Computed values

PBEsol run on RuPdO4, (010) film, about 10 Å thick ({110} on the underlying tetragonal axes), with S for the outermost O finished: electronic DOS in a window of about ±0.2 eV centered on the Fermi energy = 0.842 states/eV per atom
r2SCAN+SOC run on IrPdSi2 [Pmc21], (010) surface plane, 6.1 Å thick film finished: electronic DOS in a window of about ±0.2 eV centered on the Fermi energy = 0.259 states/eV per atom
optB88-vdW run on RhPt2Al4 [R-3m], (0001) surface, 13.7 Å film finished: electronic DOS in a window of about ±0.2 eV centered on the Fermi energy = 0.129 states/eV per atom
r²SCAN run on Ti6InSb2 [P-62m], (10-10) surface plane, 18.8 Å thick film finished: electronic DOS in a window of about ±0.2 eV centered on the Fermi energy = 0.958 states/eV per atom
PBEsol run on MoFe2Pt3 [P4/mmm], (110) surface plane, 5.7 Å thick film finished: electronic DOS in a window of about ±0.2 eV centered on the Fermi energy = 1.010 states/eV per atom, spin polarization P close to the Fermi level = -37.01 %, maximum local spin moment = 3.165 Bohr magnetons
r2SCAN+SOC run on V3Mo2Ru [P4/mmm], (110) surface, 8.5 Å film finished: electronic DOS in a window of about ±0.2 eV centered on the Fermi energy = 0.859 states/eV per atom
PBEsol run on Hf2NbC3 [I4/mmm], (001) surface plane, 20.4 Å thick film finished: electronic DOS in a window of about ±0.2 eV centered on the Fermi energy = 0.228 states/eV per atom
HSE06 run on LaZnAl [C2/m], (100) surface, 7.6 Å film finished: electronic DOS in a window of about ±0.2 eV centered on the Fermi energy = 0.564 states/eV per atom
r2SCAN+rVV10 run on Mo3Co3Al2 [R32], (10-10) surface plane, 8.0 Å thick film finished: electronic DOS in a window of about ±0.2 eV centered on the Fermi energy = 1.008 states/eV per atom
rev-vdW-DF2 run on ScZr4N5, slab model of the (110) surface, around 10 Å thick, {210} surface in the parent cubic setting, substitutional C on the outermost N sites finished: electronic DOS in a window of about ±0.2 eV centered on the Fermi energy = 0.281 states/eV per atom
r²SCAN run on Ti3Rh2Pt2 [C2/m], (001) surface plane, 6.3 Å thick film finished: electronic DOS in a window of about ±0.2 eV centered on the Fermi energy = 0.704 states/eV per atom
r²SCAN run on Mg2Sc3Pd4 [P-3m1], (10-10) surface, 7.9 Å film finished: electronic DOS in a window of about ±0.2 eV centered on the Fermi energy = 0.734 states/eV per atom
HSE06 run on Mn3Co [I4/mmm], (100) surface, 3.5 Å film finished: electronic DOS in a window of about ±0.2 eV centered on the Fermi energy = 0.300 states/eV per atom, spin polarization P close to the Fermi level = -15.14 %, maximum local spin moment = 4.132 Bohr magnetons
r2SCAN+D3(BJ) run on Ca2AgCu2 [C2/c], (010) surface plane, 8.4 Å thick film finished: electronic DOS in a window of about ±0.2 eV centered on the Fermi energy = 0.502 states/eV per atom
r2SCAN+rVV10 run on NiAl6 [R-3], (0001) surface, 11.2 Å film (remark: doubtful) finished: electronic DOS in a window of about ±0.2 eV centered on the Fermi energy = 0.374 states/eV per atom
PBEsol run on SrAuIn [Pnma], (100) surface plane, 15.3 Å thick film finished: electronic DOS in a window of about ±0.2 eV centered on the Fermi energy = 0.566 states/eV per atom